Simulation summary

optB88-vdW//rev-vdW-DF2 gives CH2C on Al-terminated Al3Ta(110) (remark: the same calculation in rev-vdW-DF2 missed its lab check) an energy of formation from CH4(g) and H2(g) of 2.46 eV.
r²SCAN+rVV10//rev-vdW-DF2 gives CH3CHC adsorbed on Si-terminated HfSi(210) (axes b < c < a) (remark: the same calculation in rev-vdW-DF2 missed its lab check) an energy of formation from CH4(g) and H2(g) of 2.85 eV.
optB88-vdW//rev-vdW-DF2 gives Ta(HCl)NCl4* on the N-terminated ε-TaN(10-11) surface (remark: the same calculation in rev-vdW-DF2 missed its lab check; some starts fell apart, so it may be short-lived) an E_form using solid Ta and HCl, NH3 and H2 gases as references of -7.93 eV.
DD-PBE0 predicts that the O-site N dopant in amorphous InGaZnO (In/Ga/Zn = 4/1/1) (O site with O–In bonds of 2.08, 2.12 and 2.13 Å before defect formation, εF at the CBM, μ = ½E(N2) and ½E(O2)) (remark: a learned potential made the glass; not checked against measurements, and a related check on crystals missed; a single hole may be bound too weakly; one site in one model) has a charged-state formation energy (q = 0) of 4.40 eV.